Compound  Method  S-Cl distance to the leaving ligand in the reactant [Å]  Total Wiberg-Mayer bond order to the leaving ligand  Relaxed force constant of the bond that breaks [N/m]  Bader charge on the leaving ligand in the reactant [e]  Electronic dissociation energy to unrelaxed fragments [kJ/mol]
gas-phase reaction SO2Cl2 → SO2Cl + Cl  PBE0-D3(BJ)  2.013  0.70  253  -0.20  263